We ran PET-OMat-S (machine-learned potential) on Mg₃ZrPt₂ (space group Pmc2₁) and found that its formation enthalpy is -0.73 eV per atom. When Rh5Pt (space group P4/mmm) is calculated with vdW-DF-cx (remark: doubtful: it includes the strain energy of another functional's geometry), the formation enthalpy is -0.01 eV per atom. When YbPdPt4 (space group Cmmm) is calculated with SevenNet-0 (machine-learned potential), the formation enthalpy is -0.57 eV per atom. When HfZr₂Ru₃ (space group P3̄m1) is calculated with WC (remark: doubtful: it includes the strain energy of another functional's geometry), the formation enthalpy is -0.71 eV per atom. When Cu₂ZrTe₃ (space group C2/m) is calculated with r2SCAN+D3(BJ), the formation enthalpy is -0.59 eV per atom. We ran PBEsol on Y2NiIn (space group P4/mmm) and found that its formation enthalpy is -0.46 eV per atom. When KPdH (space group Cmcm) is calculated with PBEsol, the formation enthalpy is -0.20 eV per atom. When HfSc₃Ge₄Sb₄ (space group I4mm) is calculated with PET-OMAD-S (machine-learned potential), the formation enthalpy is -0.59 eV per atom. When W2Mo3S4Se6 (space group Cm) is calculated with rVV10, the formation enthalpy is -0.70 eV per atom. When CrMnIrSi (space group F-43m) is calculated with HSE06 (remark: doubtful: it includes the strain energy of another functional's geometry), the formation enthalpy is -0.39 eV per atom. We ran rVV10 on Pt₅S₄Se₆ (space group P3m1) and found that its formation enthalpy is -0.39 eV per atom. We ran LDA on Pu2Pt (space group Pnma) (remark: doubtful: it includes the strain energy of another functional's geometry) and found that its formation enthalpy is -0.51 eV per atom. We ran SevenNet-l3i5 (machine-learned potential) on MgBe₂Zn₂S₅ (space group R3m) and found that its formation enthalpy is -0.97 eV per atom. We ran PBEsol on TaAg₅Pt₃ (space group Imm2) and found that its formation enthalpy is -0.09 eV per atom. We ran PET-OMAD-S (machine-learned potential) on InGaAs₂ (space group I4̄2d) and found that its formation enthalpy is -0.25 eV per atom. When Hf2NiCu3Al2 (space group P3m1) is calculated with vdW-DF (remark: doubtful: it includes the strain energy of another functional's geometry), the formation enthalpy is -0.36 eV per atom. When YbB₆ (space group Pm3̄m) is calculated with SCAN (remark: doubtful: it includes the strain energy of another functional's geometry), the formation enthalpy is -0.52 eV per atom. When Pt₂Ni₅ (space group C2/m) is calculated with PBEsol, the formation enthalpy is -0.05 eV per atom. When Na3Li3ZnNi2O6 (space group P31m) is calculated with LDA (remark: doubtful: it includes the strain energy of another functional's geometry), the formation enthalpy is -1.62 eV per atom. We ran PBEsol on Cs₂Ga₂AsPO (space group Cm) and found that its formation enthalpy is -0.86 eV per atom. We ran r2SCAN+rVV10 on Ba₂CoB₂O₆ (space group C2/m) (remark: not the ground state; doubtful: it includes the strain energy of another functional's geometry) and found that its formation enthalpy is -2.69 eV per atom. We ran OFR2 on Mg₂HgZnS₄ (space group I4̄2m) (remark: doubtful: it includes the strain energy of another functional's geometry) and found that its formation enthalpy is -1.03 eV per atom. We ran vdW-DF3-opt1 on TiNbCN (space group C2/m) (remark: doubtful: it includes the strain energy of another functional's geometry) and found that its formation enthalpy is -1.27 eV per atom. When W₃TaNb₂Pt₆ (space group C2/m) is calculated with r2SCAN, the formation enthalpy is -0.44 eV per atom.